formula; symmetry; functional; result
Y4Mg3Ag10; Cmce; DFT-r2SCAN; "closest Ag–Ag contact distance 2.77 angstrom; Mg–Ag nearest-neighbor distance 2.79 angstrom; Y–Ag nearest-neighbor distance 2.91 angstrom"
Np1 O6 Rb2 Y2; C2/m, no. 12; r2SCAN+U; "Np–O nearest-neighbor distance 2.24 angstrom; Y–O nearest-neighbor distance 2.27 angstrom; Rb–O nearest-neighbor distance 2.97 angstrom"
Ca1 Cu9 Y2; R-3m, no. 166; DFT-r2SCAN; "closest Cu–Cu contact distance 2.49 angstrom; Y–Cu nearest-neighbor distance 2.95 angstrom; Ca–Cu nearest-neighbor distance 2.96 angstrom"
Ca2Mg3Pd; R-3m; DFT-r2SCAN; "Mg–Pd nearest-neighbor distance 2.94 angstrom; Ca–Mg nearest-neighbor distance 3.40 angstrom"
Cl1 H5 Rb7; Cmcm, no. 63; r2SCAN+rVV10; "Rb–H nearest-neighbor distance 2.84 angstrom; Rb–Cl nearest-neighbor distance 3.31 angstrom"
CsYTiSe4; P21/m; r2SCAN+rVV10; "Ti–Se nearest-neighbor distance 2.33 angstrom; Y–Se nearest-neighbor distance 2.89 angstrom; Cs–Se nearest-neighbor distance 3.46 angstrom"
Ba2 Co5 Ge4; C2/m, no. 12; DFT-r2SCAN; "Co–Ge nearest-neighbor distance 2.31 angstrom; closest Co–Co contact distance 2.39 angstrom; Ba–Ge nearest-neighbor distance 3.30 angstrom"
In1 Ni2 Sc6; Immm, no. 71; DFT-r2SCAN; "closest Ni–Ni contact distance 2.39 angstrom; Sc–Ni nearest-neighbor distance 2.52 angstrom; Sc–In nearest-neighbor distance 2.89 angstrom"